Simulation summary

LAK gives PbGeP2 (I-42d) a median energy of optical transitions of 2.943 eV.